First-principles data

With DFT-r2SCAN, we obtain for hexagonal AlPdTb a Re(ε) at 633 nm of -1.4 and an ε2 at 633 nm of 16.

With DFT-r2SCAN, we obtain for RhZrHf in No. 123 an electron occupation of the 5d subshell per hafnium atom of 2.9, a centroid of the occupied Hf 5d PDOS (EF = 0) of -1.99 eV, an electron occupation of the 4d subshell per zirconium atom of 3.0, a centroid of the occupied Zr 4d PDOS (EF = 0) of -1.86 eV, an electron occupation of the 4d subshell per rhodium atom of 8.3 and a centroid of the occupied Rh 4d PDOS (EF = 0) of -3.09 eV.

Calculations on RbKAuI in R3m with r²SCAN + SOC yield a spin splitting of the valence band of 12 meV, a spin splitting ΔCB of 18 meV and a conduction band spin splitting parameter αc of 0.24 eV Å.

With DFT-r2SCAN, we obtain for AuTi2ZrN in No. 123 a N(EF) with SOC of 0.48 per eV per atom.